First-principles data

crystal & symmetry & case & method & remark & computed electronic band gap [eV] \\
\hline
hematophanite (Pb$_4$Fe$_3$O$_8$Cl) & - & - & DFT (r2SCAN) & - & 0.0 \\
Hf3FeIr2 & P4/mmm & +2.4% biaxial strain in the (001) plane, other dimensions held & SOGGA & - & 0.0 \\
Hg$_2$Be$_3$SSe$_4$ & R3m & - & DFT (PBEsol) & doubtful: the gap is so narrow that the bands may be crossed or inverted & 0.1 \\
L12 Pt$_3$Al & - & biaxially strained by -0.8% in the (110) plane & MN12-SX & - & 0.0 \\